[hybrid DFT (HSE06)] rutile (titanium dioxide), Cu-on-Ti substitution, charge -2, spin 1/2, about C2h symmetry, nucleus: Ti with 6 O at 1.85 to 2.12 Å, 3.44 Å from the atom with the most spin, mean of 2 alike (remark: not checked against measurements): CQ(⁴⁷Ti) = -13.3 MHz, EFG asymmetry parameter η = 0.29